Q: What does PBE+D3(BJ) give for a two-dimensional structure of HfS$_2$?
A: The formation energy is -1.60 eV atom⁻¹.

Task: estimate the r2SCAN meta-GGA result for Ru$_4$CuNi in P$\bar{3}$m1 (SL with (m, n) = (1, 1)) (remark: doubtful: it includes the strain energy of another functional's geometry).
Answer: formation energy 0.19 eV atom⁻¹

Task: estimate the SevenNet-l3i5 (machine-learned potential) result for Cu$_2$ScGaO$_4$ in P$\bar{6}$m2 (SL with (m, n) = (2, 2)).
Answer: bulk modulus B 144 GPa

Task: estimate the HSEsol result for a two-dimensional structure of ordered In$_{0.5}$Ga$_{0.5}$Se (parallel-stacked bilayer, Se on top of Se).
Answer: theoretical band-gap energy 1.97 eV